Computed values

According to DFT (PBEsol), Zn0.67Mg0.33O with 12.5% cation-site Al doping compensated by 6.25% cation-site vacancies in the layered-hexagonal (h-BN-type) phase, layers held planar (fully relaxed, single Zn23Mg16Al6O48 SQS) (remark: not checked against measurements) has a total energy difference with respect to the wurtzite phase of 6.9 meV per formula unit.

According to DFT (PBEsol), cubic rocksalt (B1) GaN with lithium and zirconium substituting 12.5% and 25% of the cations, respectively (fully relaxed, single Ga30Zr12Li6N48 SQS) (remark: the same calculation in r2SCAN+rVV10 missed its lab check) has a total energy difference with respect to the wurtzite phase of 252.3 meV per formula unit.

According to DFT (r2SCAN), rock salt GaN with Zn on 12.5% of the cation sites and W on 4.17% of the cation sites (stress-free, one quasi-random Ga40Zn6W2N48 cell) (remark: the same calculation in r2SCAN+rVV10 missed its lab check) has a total energy difference with respect to the wurtzite phase of 788.8 meV per formula unit.

At the DFT (LDA) level, Ca-Ti codoped zincblende Al0.67Sc0.33N with 8.33% and 8.33% of the cations replaced, respectively (fully relaxed, single Al24Sc16Ti4Ca4N48 SQS) (remark: not checked against measurements) shows a total energy difference with respect to the wurtzite phase of 128.5 meV per formula unit.

At the DFT (PBEsol) level, zinc blende BeO with Zn on 25% of the cation sites (stress-free, one quasi-random Be36Zn12O48 cell) (remark: not checked against measurements) shows a total energy difference with respect to the wurtzite phase of 13.5 meV per formula unit.

At the r2SCAN+rVV10 level, layered hexagonal (held flat) AlN with Mg on 12.5% of the cation sites and Hf on 12.5% of the cation sites, with the dopants confined to every second basal plane (fully relaxed Al36Mg6Hf6N48 supercell) (remark: not checked against measurements) shows a total energy difference with respect to the wurtzite phase of 138.9 meV per formula unit.

According to DFT (PBEsol), Fe-substituted AlN in the zinc blende structure, with a Fe cation site fraction of 16.7% (fully relaxed, single Al40Fe8N48 SQS) (remark: not checked against measurements; an electronic state is unsure) has a total energy difference with respect to the wurtzite phase of 15.1 meV per formula unit.

At the r2SCAN+rVV10 level, graphitic-like hexagonal AlN (planarity enforced) with all-Y cation columns along c making up 16.7% of the cation sites (fully relaxed Al40Y8N48 supercell) (remark: not checked against measurements) shows a total energy difference with respect to the wurtzite phase of 303.5 meV per formula unit.

According to DFT (r2SCAN), zinc-blende-phase AlN alloyed with P on 2.08% of the anion sublattice (fully relaxed Al48PN47 supercell) (remark: not checked against measurements) has a total energy difference with respect to the wurtzite phase of 45.3 meV per formula unit.

At the DFT (PBEsol) level, the rock-salt phase of AlN containing 2.08 at.% Ti (cation basis) and 2.08 at.% C (anion basis) (fully relaxed, single Al47TiCN47 SQS) (remark: the same calculation in r2SCAN+rVV10 missed its lab check) shows a total energy difference with respect to the wurtzite phase of 198.9 meV per formula unit.

At the DFT (LDA) level, the rock-salt phase of Al0.67Sc0.33N containing 8.33 at.% Hf (cation basis) and 8.33 at.% C (anion basis) (fully relaxed, single Al28Sc16Hf4C4N44 SQS) (remark: the same calculation in r2SCAN+rVV10 missed its lab check) shows a total energy difference with respect to the wurtzite phase of -11.7 meV per formula unit.